HSE06 run on PtNiO4 [P-3m1], uniaxial strain ∥ [0001]: -1% finished: calculated band gap = 1.3 eV
PBEsol run on chalcopyrite InCuSe2 [I-42d], [001]–[100] shear strain: +1.8% finished: strain energy E_s = 0.760 meV per atom, shear component of the stress tensor = 0.567 GPa